Simulation summary

At the r²SCAN+SOC level, Au3Ag7 (C2/m) (remark: doubtful: it includes the strain energy of another functional's geometry) shows a ΔHf of -0.06 eV/atom. At the r²SCAN+D3(BJ)-ATM level, CuCdAlS3 (Cm) (remark: doubtful: it includes the strain energy of another functional's geometry) shows a ΔHf of -0.94 eV/atom.